Computed values

DFT (PBEsol) run on WMoS4, neutral S-on-Mo antisite in a sheet, 24-atom cell finished: IP = 5.3 eV
vdW-DF-cx run on IrCo5Al6 (space group Cmmm), (010)-oriented surface, 6.1 Å film finished: electronic density of states near the Fermi level (within about 0.2 eV) = 0.855 states/eV per atom
DFT (r2SCAN) run on titanium orthosilicate (space group I4_1md) finished: electron effective mass = 2.23 m0
TASK run on Cs2PoAt6 (space group Fm-3m), (111)-oriented surface, 20.7 Å film finished: IP = 5.7 eV
r2SCAN+rVV10 run on BaNiGe (space group Cmce), (001)-oriented surface, 7.7 Å film finished: electronic density of states near the Fermi level (within about 0.2 eV) = 0.733 states/eV per atom
DFT (r2SCAN) run on RuNi4Al5 (space group P4/m), neutral V_Al (8-fold site), 30-atom cell, from the pure elements finished: defect formation energy = 2.8 eV
PET-OMat-S (machine-learned potential) run on MgSc4C2S (space group P-6m2) finished: single-crystal elastic constant C44 = 17.16 GPa, νH = 0.279, polycrystalline longitudinal sound velocity = 6.327 km/s, vt (polycrystal) = 3.504 km/s, θD from the mean sound velocity = 446.5 K
PET-OMat-S (machine-learned potential) run on AgZn4 (space group I4/mmm) (remark: without LO-TO splitting) finished: highest Γ-point phonon frequency = 161 cm⁻¹
HSE12s run on Mg2ZnO3, (001) film, about 13 Å thick ({100} on the underlying cubic axes) finished: computed minimum direct band gap = 4.441 eV
optPBE-vdW run on AcAuAsH (space group P3m1), neutral Au_i, 32-atom cell, from the pure elements (remark: doubtful: it includes the strain energy of another functional's geometry) finished: defect formation energy = 2.3 eV
HISS run on Ta3B2, (101) film, about 9 Å thick, with Nb for the outermost Ta finished: electronic density of states near the Fermi level (within about 0.2 eV) = 0.297 states/eV per atom
hybrid DFT (HSE06) run on Pd2B (space group Pnnm), (010)-oriented surface, 7.6 Å film (remark: doubtful: it includes the strain energy of another functional's geometry) finished: surface energy = 1.6 J/m2